[HSE06 on r2SCAN+rVV10 geometries] non-polar orthorhombic (Pbcn) Hf0.5Zr0.5O2 with Ti on 25% of the cation sites, stress-free, one quasi-random Hf12Zr12Ti8O64 cell (remark: not checked against measurements): highest occupied state relative to that of the ferroelectric Pca2_1 phase (anion alignment) = -0.36 eV, anion-aligned conduction band edge, with the polar Pca21 phase's conduction band edge as zero = 0.20 eV